| crystal | space group | system | functional | remark | result |
|---|---|---|---|---|---|
| gas-phase reaction SnMe2(NH2)2 → SnMe(NH2)2 + Me | - | - | ωB97M(2)//PBE0-D3(BJ) | - | reaction enthalpy for bond cleavage at 298 K 285.2 kJ mol⁻¹ |
| wurtzite Al0.67Sc0.33N with 8.33% La on the cation sublattice | - | single-domain (0001) epitaxial film, -1% biaxial strain, alloy modeled by one Al28Sc16La4N48 SQS | GGA-PBEsol | not checked against measurements | e33 2.30 C/m2; e31 -0.66 C/m2; e15 -0.52 C/m2; e31,f -1.98 C/m2 |
| hydroxylated α-cristobalite SiO2(101) (single silanols, 4.9 OH/nm²) | - | surface O atom (bonded to H and Si, and to Hf of the adsorbate; level with the adsorbate-free surface's top heavy atom) beside the adsorbed product of the step O-H* + HfCp(NMe2)3 → O-Hf(NMe2)3* + CpH, surface coverage 0.61 nm⁻² | r²SCAN+rVV10 | the product may have lower forms | oxygen–hydrogen bond length 0.97 Å; oxygen–silicon bond length 1.65 Å; distance from surface O to the bonded Hf atom of the adsorbate 2.54 Å |
| helium–iron neutral-atom pair in isolation | - | pair energy minus the sum of the isolated-atom energies, lowest state found | scalar-relativistic LDA | not checked against measurements | two-body interaction energy at 0.6 Å separation 67.15 eV; two-body interaction energy at 0.7 Å separation 39.49 eV; two-body interaction energy at 0.8 Å separation 23.35 eV; two-body interaction energy at 0.9 Å separation 13.67 eV; two-body interaction energy at 1 Å separation 7.898 eV; two-body interaction energy at 1.1 Å separation 4.553 eV |
| neon–chlorine neutral-atom pair in isolation | - | lowest electronic state found, unrestricted calculation | scalar-relativistic r²SCAN | - | mean-square total spin ⟨S²⟩ at a distance of 0.9 Å 0.75; mean-square total spin ⟨S²⟩ at a distance of 1 Å 0.75; mean-square total spin ⟨S²⟩ at a distance of 1.1 Å 0.75; mean-square total spin ⟨S²⟩ at a distance of 1.2 Å 0.75; mean-square total spin ⟨S²⟩ at a distance of 1.3 Å 0.75; mean-square total spin ⟨S²⟩ at a distance of 1.4 Å 0.75 |
| O vacancy with added H near the amorphous SiO2/amorphous InGaZnO4 interface | - | 6.3 angstroms inside the InGaZnO4 (amorphous) from interface 2 | HISS | one site in one model; an unsure charge correction; a lower structure may be missing; not checked against measurements | binding energy with respect to atomic H (positive = exothermic binding) at E_F = E_C of amorphous InGaZnO4 2.62 eV |
| appearance of F⁺ from gaseous HfF4(CO) under electron impact (co-products: HfF3(CO) + 2 e⁻) | - | - | ωB97M-V//ωB97X-D3(BJ) | not checked against measurements | thermodynamic threshold (T = 0 K) 24.06 eV |
| bilayer-stepped 4H-SiC(0001), otherwise H-saturated | - | reaction SiH2(g) → SiH2* (addition to dangling bonds; the Si atom bridges the two sites) at two neighbouring atoms of a step's edge (bare C and bare C), cell cross-section 2.62 nm² parallel to the surface | rev-vdW-DF2//r²SCAN+rVV10 | not checked against measurements; a structure isn't fully relaxed | E(product) − E(separated reactants) -4.10 eV |
| fluorine–indium neutral-atom pair in isolation | - | lowest state found, impact parameter b = 0, vs. E_cm | scalar-relativistic CCSD(T) | not checked against measurements | minimum internuclear distance at a collision energy of 1000 eV 0.4802 Å; minimum internuclear distance at a collision energy of 3000 eV 0.3128 Å |
| H⁻ formation from gaseous CHFClBr by electron-induced ion-pair dissociation, leaving CFClBr⁺ | - | - | B2GP-PLYP-D3(BJ)//ωB97X-D3(BJ) | not checked against measurements | thermodynamic threshold (T = 0 K) 11.58 eV |
| cubic indium arsenide | F-43m | substitutional hydrogen impurity at the arsenic site (HAs), 1×10²⁰ cm⁻³ defects in the +2 charge state, H displaced on relaxation into an interstitial–vacancy-like pair, without phonon–carrier scattering | PBEsol (partly with r²SCAN force constants) + T-matrix and Boltzmann transport | the same calculation in r2SCAN missed its lab check on dopants that give free carriers; the defect's scattering is probably a little low; the host's gap nearly or wholly closes in this functional | lattice thermal conductivity κ_L at room temperature for a boundary mean free path of 20 nm 2.11 W/(m·K); lattice thermal conductivity κ_L at room temperature for a boundary mean free path of 100 nm 3.28 W/(m·K); lattice thermal conductivity κ_L at room temperature for a boundary mean free path of 1000 nm 4.78 W/(m·K) |
| single Mo adatom on Mo(110) with 25% of the surface-layer atoms replaced by Zn | - | - | RPBE | not checked against measurements; the added element's arrangement is assumed | E_d (hopping, easiest direction) 1.425 eV; activation barrier for atomic exchange between the adatom and the surface layer 1.079 eV |